First-principles data

We ran ωB97X-D3(BJ) on the gas-phase oxidative addition CuCp + CH3OH → CuH(CH3O)Cp (remark: a species has a lower, rearranged form) and found that its Hirshfeld charge on the Cu in the product is 0.53 e.

When the C_O-Mg_Zr complex in monoclinic zirconium dioxide (charge 0, spin 1, on the O site with 3 Zr at a mean 2.09 Å, about C1 symmetry, nucleus: Zr with 6 O at 2.04 to 2.32 Å and 1 C at 2.52 Å, 2.52 Å from the atom with the most spin) is calculated with hybrid DFT (HSE06) (remark: the isotropic part is numerically unsure by about 3 MHz; the isotropic part lacks core polarization), the isotropic ⁹¹Zr hyperfine coupling a is -30.5 MHz.

We ran HISS on Co_In in bixbyite indium(III) oxide (Ia-3) (In site in a shell of 6 O, mean radius 2.18 Å, charge states +1 and 0 with net moments of 1 μB and 2 μB respectively, the 0 state being metastable) (remark: a lower electronic state was found; such values missed their lab check) and found that its relaxation energy (charge +1, from the geometry of charge 0) is 1.00 eV, its Huang Rhys factor (charge +1, from the geometry of charge 0) is 23, its effective phonon energy (charge +1, along the +1/0 configuration coordinate) is 39 meV, its relaxation energy (charge 0, from the geometry of charge +1) is 1.15 eV, its Huang Rhys factor (charge 0, from the geometry of charge +1) is 30 and its effective phonon energy (charge 0, along the +1/0 configuration coordinate) is 34 meV.

We ran rev-vdW-DF2 on the reaction Ru(CH2CHCH2)2(cod)* → Ru(CH2CHCH2)(CH2CHCH)(cod)* + H* on Ru(0001) precovered with 7.5 NH per nm² (1.59 nm² cell, cod: 1,5-cyclooctadiene) (remark: the layer has a lower arrangement that the search missed) and found that its C-H distance in the transition state (breaking bond) is 1.55 Å, its magnitude of the transition state's imaginary frequency (rigid slab) is 784 cm-1, its net Bader charge on the adsorbate in the transition state is -0.43 e and its zero-point correction to the forward barrier is -0.23 eV.